First-principles data

With HSE06 hybrid DFT, we obtain for Zr2TiNb6 (space group Fmmm) (at 9 GPa) a volume of 17.8 Å³ per atom.
Calculations on InCs2Sb (space group Amm2) with revTPSS yield a hole mass (harmonic mean over directions) of 0.914 m_e.